Computed values

When HgCs2Cl2F2 in I4/mmm is calculated with r2SCAN+rVV10, the mean Bader charge (Cs) is 0.88 e, the mean Bader charge (Hg) is 1.09 e, the mean Bader charge (Cl) is -0.64 e and the mean Bader charge (F) is -0.79 e.
We ran r²SCAN on ScBi3O7 in C2221 and found that its mean Bader charge (Bi) is 2.13 e, its mean Bader charge (Sc) is 2.13 e and its mean Bader charge (O) is -1.22 e.
When KHgCdCl5 in C2/c is calculated with r2SCAN+rVV10, the mean Bader charge (K) is 0.88 e, the mean Bader charge (Hg) is 0.89 e, the mean Bader charge (Cd) is 1.23 e and the mean Bader charge (Cl) is -0.60 e.
We ran r²SCAN on Hf3Rh2Pd in Cmmm and found that its mean Bader charge (Hf) is 1.60 e, its mean Bader charge (Rh) is -1.67 e and its mean Bader charge (Pd) is -1.48 e.
When Ag3BaGe in I4mm is calculated with r²SCAN, the mean Bader charge (Ba) is 1.31 e, the mean Bader charge (Ag) is -0.31 e and the mean Bader charge (Ge) is -0.37 e.
We ran r²SCAN on DyMoO4Br in P-1 and found that its mean Bader charge (Dy) is 2.25 e, its mean Bader charge (Mo) is 2.77 e, its mean Bader charge (O) is -1.08 e and its mean Bader charge (Br) is -0.70 e.
We ran r2SCAN+U on iron(III) fluoride in P6/mmm and found that its mean Bader charge (Fe) is 2.19 e and its mean Bader charge (F) is -0.73 e.
When K2(HCO3)F·H2O in P21/m is calculated with r²SCAN, the mean Bader charge (K) is 0.89 e, the mean Bader charge (H) is 0.64 e, the mean Bader charge (C) is 2.34 e, the mean Bader charge (O) is -1.30 e and the mean Bader charge (F) is -0.84 e.
When CaN2Cl2 in C2/m is calculated with r2SCAN+rVV10, the mean Bader charge (Ca) is 1.60 e, the mean Bader charge (N) is -0.01 e and the mean Bader charge (Cl) is -0.79 e.
We ran r2SCAN+rVV10 on RbTl2CaCl5 in Immm and found that its mean Bader charge (Rb) is 0.90 e, its mean Bader charge (Tl) is 0.75 e, its mean Bader charge (Ca) is 1.57 e and its mean Bader charge (Cl) is -0.79 e.
We ran r2SCAN+rVV10 on C24H34Cl2N4NiO4P2S4 in P-1 and found that its mean Bader charge (S) is -0.59 e and its mean Bader charge (Cl) is -0.27 e.
When Np2SrRb3O9 in P3m1 is calculated with r2SCAN+U, the mean Bader charge (Rb) is 0.86 e, the mean Bader charge (Sr) is 1.64 e, the mean Bader charge (Np) is 2.86 e and the mean Bader charge (O) is -1.10 e.
We ran r2SCAN+rVV10 on Sr3Na3Sb2P in P-62m and found that its mean Bader charge (Na) is 0.77 e, its mean Bader charge (Sr) is 1.38 e, its mean Bader charge (Sb) is -2.12 e and its mean Bader charge (P) is -2.20 e.
We ran r²SCAN on SnNb3(PO4)6 in R3 and found that its mean Bader charge (Sn) is 2.81 e, its mean Bader charge (Nb) is 2.92 e, its mean Bader charge (P) is 3.92 e and its mean Bader charge (O) is -1.46 e.
When SnIn2PdSr in I4mm is calculated with r²SCAN, the mean Bader charge (Sr) is 1.41 e, the mean Bader charge (Pd) is -1.00 e, the mean Bader charge (In) is 0.14 e and the mean Bader charge (Sn) is -0.70 e.
We ran r²SCAN on AuZr4Ge in P4/mcc and found that its mean Bader charge (Zr) is 0.85 e, its mean Bader charge (Au) is -1.75 e and its mean Bader charge (Ge) is -1.66 e.
We ran r²SCAN on Zn8Ag6Mg in R-3 and found that its mean Bader charge (Mg) is 1.55 e, its mean Bader charge (Ag) is -0.36 e and its mean Bader charge (Zn) is 0.08 e.
When FeNi in Cm is calculated with r²SCAN, the mean Bader charge (Fe) is 0.28 e and the mean Bader charge (Ni) is -0.28 e.
We ran r2SCAN+rVV10 on BaTlLiCl4 in P21/m and found that its mean Bader charge (Li) is 0.89 e, its mean Bader charge (Tl) is 0.77 e, its mean Bader charge (Ba) is 1.60 e and its mean Bader charge (Cl) is -0.81 e.
When CH7F5N4Zr in Pnma is calculated with r2SCAN+rVV10, the mean Bader charge (Zr) is 2.87 e, the mean Bader charge (C) is 1.85 e, the mean Bader charge (N) is -1.06 e, the mean Bader charge (H) is 0.47 e and the mean Bader charge (F) is -0.76 e.
When Ag4Sc3Ge2 in P-62m is calculated with r²SCAN, the mean Bader charge (Sc) is 1.59 e, the mean Bader charge (Ag) is -0.58 e and the mean Bader charge (Ge) is -1.24 e.
When Ga2Cu3Dy in P6/mmm is calculated with r²SCAN, the mean Bader charge (Dy) is 1.58 e, the mean Bader charge (Cu) is -0.44 e and the mean Bader charge (Ga) is -0.12 e.
When Cu4KSe3 in P4/mmm is calculated with r²SCAN, the mean Bader charge (K) is 0.82 e, the mean Bader charge (Cu) is 0.41 e and the mean Bader charge (Se) is -0.82 e.
We ran r2SCAN+rVV10 on BiBa2TlS5 in Cmc21 and found that its mean Bader charge (Tl) is 0.88 e, its mean Bader charge (Ba) is 1.50 e, its mean Bader charge (Bi) is 1.33 e and its mean Bader charge (S) is -1.04 e.
We ran r²SCAN on Al2TiSc in P4/mmm and found that its mean Bader charge (Sc) is 1.27 e, its mean Bader charge (Ti) is 0.72 e and its mean Bader charge (Al) is -1.00 e.
We ran r2SCAN+U on MoCd2LiF8 in Cmmm and found that its mean Bader charge (Li) is 0.93 e, its mean Bader charge (Cd) is 1.52 e, its mean Bader charge (Mo) is 2.18 e and its mean Bader charge (F) is -0.77 e.
When C4H6ClN3O5 in Pca21 is calculated with r2SCAN+rVV10, the mean Bader charge (C) is 0.93 e, the mean Bader charge (H) is 0.41 e, the mean Bader charge (O) is -1.09 e, the mean Bader charge (N) is -1.33 e and the mean Bader charge (Cl) is 3.31 e.
When In2MnZnBr6 in P1 is calculated with r2SCAN+U+rVV10, the mean Bader charge (Zn) is 1.02 e, the mean Bader charge (Mn) is 1.29 e, the mean Bader charge (In) is 0.73 e and the mean Bader charge (Br) is -0.63 e.
When Sr6Bi2ON in Fm-3m is calculated with r2SCAN+rVV10, the mean Bader charge (Sr) is 1.32 e, the mean Bader charge (Bi) is -2.16 e, the mean Bader charge (O) is -1.56 e and the mean Bader charge (N) is -2.02 e.
When yttrium fluoride in P63cm is calculated with r²SCAN, the mean Bader charge (Y) is 2.44 e and the mean Bader charge (F) is -0.81 e.
When Be2TlRbF6 in Imma is calculated with r²SCAN, the mean Bader charge (Rb) is 0.92 e, the mean Bader charge (Tl) is 0.90 e, the mean Bader charge (Be) is 1.78 e and the mean Bader charge (F) is -0.90 e.
When ReGe2 in C2/m is calculated with r²SCAN, the mean Bader charge (Re) is -0.18 e and the mean Bader charge (Ge) is 0.09 e.